Computed values

Q: What does hybrid DFT (HSE06) give for YHfIrZn (space group F-43m) (remark: without LO-TO splitting)?
A: The highest Γ-point phonon frequency is 197 1/cm.

Task: estimate the DFT-PBEsol result for Y2Sc6N (space group Fm-3m) (remark: without LO-TO splitting).
Answer: highest Γ-point phonon frequency 400 1/cm

Task: estimate the GFN1-xTB (tight binding) result for Pb4Se2STe (space group Cm) (+1% uniaxial strain along [001]) (remark: without LO-TO splitting).
Answer: highest Γ-point phonon frequency 249 1/cm

Q: What does DFT-PBEsol give for GaAl3P2Sb2 (space group P-4m2, #115) (ε_[001] = -1%, uniaxial) (remark: without LO-TO splitting)?
A: The highest Γ-point phonon frequency is 395 1/cm.

Task: estimate the DFT-PBEsol result for Nb3VC2Si2 (space group Pm, #6) (remark: without LO-TO splitting).
Answer: highest Γ-point phonon frequency 678 1/cm

Q: What does DFT-PBEsol give for BeZn4SSe4 (space group R3m, #160) (remark: without LO-TO splitting)?
A: The highest Γ-point phonon frequency is 524 1/cm.

Task: estimate the DFT (r2SCAN) result for SnCd3STe3 (space group Pm) (remark: without LO-TO splitting).
Answer: highest Γ-point phonon frequency 209 1/cm

Task: estimate the PET-MAD-S 1.6 (machine-learned potential) result for Hf2TiAg (space group P4/mmm) (remark: without LO-TO splitting).
Answer: highest Γ-point phonon frequency 215 1/cm